{"compound": "W-Ag compound W6Ag", "space_group": "#148", "system": "(11-20) facet, 11.9 Å film", "method": "vdW-DF-cx", "DOS within ~0.2 eV of EF [states/eV per atom]": 0.853}
{"compound": "Ca-Ga-Al compound CaGa2Al2", "space_group": "#129", "system": "(100) facet, 4.3 Å film", "method": "MGGAC", "remark": "doubtful", "DOS within ~0.2 eV of EF [states/eV per atom]": 0.298}